Calculated properties

ZnFePO5 (P-1), Sb substituting for P, 1 in 4 / hybrid DFT (HSE06) (remark: doubtful) / calculated largest E$_g$ near the Fermi energy: 3.435 eV
anti-ThCr2Si2-type Gd$_2$BiO$_2$, (100) slab, film 3.9 angstroms in thickness / hybrid DFT (HSE06) / magnetization M: 2.87 μ_B/atom
Cu$_2$SiSe$_3$ (Cmc2$_1$, orthorhombic), (100) slab, film 11.5 angstroms in thickness / hybrid DFT (HSE06) / electron affinity χ: 3.41 eV
Pd$_3$Pb$_2$Se$_2$ (R$\bar{3}$m, rhombohedral), neutral Pb interstitial (Pb$_{i}$), 28-atom host supercell / DFT (r2SCAN) / D(E) averaged from about 0.4 eV below to about 0.4 eV above E$_F$: 0.262 states/eV per atom